At the PBE level, PtNiSi2 [Pmc21] shows a N(E$_{F}$) of 0.240 states/eV per atom.
According to r2SCAN, Ge$_{2}$PtZn [P$\bar{3}$m1, No. 164] has a N(E$_{F}$) of 0.392 states/eV per atom and a mean carrier speed at the Fermi energy of 8.546 10⁵ m/s.
At the PBE+D3(BJ) level, NbS2Te2W [P3m1] (at the lattice parameters of WVS2Te2) shows a N(E$_{F}$) of 1.004 states/eV per atom.
At the PBEsol level, CaSi$_{2}$Zr [Amm2, No. 38] (constrained to the SrZrSi$_{2}$ lattice) shows a N(E$_{F}$) of 0.467 states/eV per atom and a mean carrier speed at the Fermi energy of 4.372 10⁵ m/s.
At the LDA level, Pb$_{3}$Sn [P3m1, No. 156] (1 GPa) (remark: doubtful) shows a N(E$_{F}$) of 0.215 states/eV per atom.
According to LDA, CSi [P3m1, No. 156] has a N(E$_{F}$) of 0.222 states/eV per atom.
At the PBE level, AsCu$_{3}$Mn$_{3}$P$_{2}$ [P$\bar{6}$2m, No. 189] (remark: not the ground state) shows a N(E$_{F}$) of 0.639 states/eV per atom, a spin polarisation in the vicinity of the Fermi level of -16.88 % and a maximum local spin moment of 2.987 Bohr magnetons.
According to PBE+D3(BJ), Re$_{2}$Se$_{3}$Te [P3m1, No. 156] has a N(E$_{F}$) of 0.819 states/eV per atom, a spin polarisation in the vicinity of the Fermi level of 22.95 % and a maximum local spin moment of 0.262 Bohr magnetons.
At the PBE level, fcc Ti shows a N(E$_{F}$) of 1.650 states/eV per atom and a mean carrier speed at the Fermi energy of 3.583 10⁵ m/s.
According to RPBE, Cs2ZrF4Cl2 [P4/mmm] has a N(E$_{F}$) of 0.426 states/eV per atom.
According to LDA, Ge$_{2}$SiSn [P3m1, No. 156] (+1% biaxial strain parallel to (0001)) has a N(E$_{F}$) of 0.080 states/eV per atom, a strain-induced change in total energy of 2.197 meV atom⁻¹ and a mean in-plane stress σ$_{∥}$ (positive = tensile) of 1.479 GPa.
At the LDA level, TiGeSe4 [P2/m] (on the lattice of TiSnSe4) shows a N(E$_{F}$) of 0.447 states/eV per atom.